DFT results

When BaMg4Si2 (Cmmm) is calculated with r²SCAN+rVV10, the hyperbolic bandwidth is 0.00 eV, the chroma C* is 2, the L* value is 81, the a* is 0.00, the b* color value (+ yellow, − blue) is -2 and the minimum ħω_p over polarizations is 3.46 eV.